Computed values

We ran PET-MAD-S 1.6 (machine-learned potential) on RuTa3 [Immm, No. 71] and found that its ΔH_f is -0.2 eV/atom. We ran LDA on Pb4CdS3Se2 [I4mm] and found that its ΔH_f is -0.5 eV/atom.